Simulation summary

r2SCAN+rVV10 with HSE06 band edges gives the DyNiSb(110) (F4̄3m)/Sr₂PdO₃(001) (Immm) heterojunction (remark: 4f levels left out) a valence band offset (DyNiSb relative to Sr₂PdO₃) of 1.57 eV and a conduction band offset (DyNiSb relative to Sr₂PdO₃) of -0.03 eV.
r2SCAN+rVV10 with HSE06 band edges gives Ia-3 Pr2O3(110) on P-4m2 AlInP2(112) [zincblende (110)] (remark: 4f levels left out) a valence band offset (Pr₂O₃ relative to AlInP₂) of -2.31 eV and a conduction band offset (Pr₂O₃ relative to AlInP₂) of 0.54 eV.